formula  space group  case  method  remark  result
Sr2Ag2Ga(100) surface  C2/c  15.0 Å film  GGA-PBEsol  doubtful  D(E) averaged from about 0.2 eV below to about 0.2 eV above EF 0.604 states/eV per atom
MnPt4Fe2Co3  P2/m  -  DFT-LDA  doubtful: it includes the strain energy of another functional's geometry  energy of mixing ΔE_mix (reference states: MnPt4Co5 and MnPt4Fe5, both in space group P4/m) 4.316 meV per atom